Computed values

compound; case; method; remark; result
OH-terminated amorphous SiO2 (4.1 OH nm⁻²); "reaction O-H* + Ru(EtCp)2 → O-Ru(EtCp)* + EtCpH (Ru(EtCp)2 = bis(ethylcyclopentadienyl)ruthenium) at a full inhibitor layer of (diethylamino)trimethylsilane (bound by SiMe3(NEt2) + H* → SiC3H9* + C4H11N; 2.8 per nm²), less one molecule per cell,, 1.45 nm² supercell"; HSE06-D3(BJ)//r2SCAN+rVV10; "not checked against measurements; one patch of a glass that a learned potential made; the slab has a lower form"; "transition-state level, with the zero of energy at the separated reactants 1.75 eV; activation energy from the adsorbed state 2.67 eV; ΔE_r for forming the adsorbed products from the non-interacting reactants 1.01 eV; ΔE, separated reactants → separated products 2.01 eV"
pristine Ru(0001); "reaction Ti(NMe2)4 → C8H23N4Ti* + H* (by C-H scission; Ti(NMe2)4 = tetrakis(dimethylamido)titanium) at a full inhibitor layer of acetic acid (bound by AcOH → C2H3O2* + ½ H2; 7.6 per nm²), 1.57 nm² supercell"; r2SCAN+rVV10; "not checked against measurements; from a constrained structure, not a true saddle; the inhibitors move aside, over an unknown barrier"; "transition-state level, with the zero of energy at the separated reactants 3.35 eV; activation energy from the adsorbed state 3.91 eV; change in transition-state energy due to the inhibitor (inhibited − uninhibited, most favorable site on each) 6.70 eV"
a-Si3N4 with an areal density of 4.3 per nm² for NH2 and 4.3 per nm² for NH; "reaction [C5H7O2]* + Hf(OtBu)4 → OtBu* + [C5H7O2]Hf(OtBu)3 (Hf(OtBu)4 = tetrakis(tert-butoxo)hafnium) at a full inhibitor layer of acetylacetone (enol) (bound by Hacac + NH2* → C5H7O2* + NH3; 3.4 per nm²), less one molecule per cell,, 1.16 nm² supercell"; optB88-vdW//r2SCAN+rVV10; "not checked against measurements; from a constrained structure, not a true saddle; its edge-sharing tetrahedra may be unusually reactive; one patch of a glass that a learned potential made; the slab has a lower form"; transition-state level, with the zero of energy at the separated reactants 3.07 eV
OH-terminated amorphous Al2O3 (7.2 OH nm⁻²); "reaction AlMe3 → AlMe2* + Me* (AlMe3 = trimethylaluminium) at a full inhibitor layer of bis(dimethylamino)dimethylsilane (bound by SiMe2(NMe2)2 + H* → SiC4H12N* + C2H7N; 1.8 per nm²), 1.11 nm² supercell"; r2SCAN+rVV10; "not checked against measurements; from a constrained structure, not a true saddle; one patch of a glass that a learned potential made; the slab has a lower form; the true top may be higher"; "transition-state level, with the zero of energy at the separated reactants -0.24 eV; activation energy from the adsorbed state 1.46 eV; change in transition-state energy due to the inhibitor (inhibited − uninhibited, most favorable site on each) 1.06 eV"